{"compound": "hydrogenated amorphous SiC with 42 atomic percent hydrogen (simulated as Si₄₀C₄₄H₆₀)", "system": "reaction Si-C + HBr → Si-Br + H-C of one molecule with one Si-C bond, at one 1.92 Å bond picked as typical, with the attacked Si bonded to 4 C, and the leaving C to 2 H and 2 Si at angles of 103°, 109° and 120° to the bond", "method": "rev-vdW-DF2 on r2SCAN+rVV10 geometries", "remark": "the same calculation in r2SCAN+rVV10 missed its lab check on reaction energies; the glass is a bond-switching model", "reaction energy (from the free gas and the empty glass, negative if favourable) [eV]": 2.20}